First-principles data

Task: estimate the transition-state theory on r²SCAN+rVV10 (no better than guessing on published processes) result for the initial uptake of dimethylbis(methylcyclopentadienyl)hafnium with no inhibitor on OH-terminated amorphous WO$_3$ (4.1 groups/nm², a model for natively oxidized W) compared to OH-terminated amorphous SiO$_2$ (4.1 groups/nm²) (precursor at 10 Pa) (remark: this method missed its lab check on sticking probabilities; first steps on ideal surfaces, not a film's selectivity; one patch of a glass that a learned potential made; the slab has a lower form; this approach missed its lab check on selectivity).
Answer: log10 of the uptake rate on oxidised W over that on SiO2 (150 °C) 0.7, log10 of the uptake rate on oxidised W over that on SiO2 (250 °C) 1.6 and log10 of the uptake rate on oxidised W over that on SiO2 (350 °C) 1.9